Calculated properties

At the DFT (r2SCAN) level, Sn₆PbCe₃ (Cmmm, no. 65) shows an electric field gradient V_zz at Pb of 46.5 ×10²¹ V/m² and an asymmetry parameter of the electric field gradient at Pb of 0.00.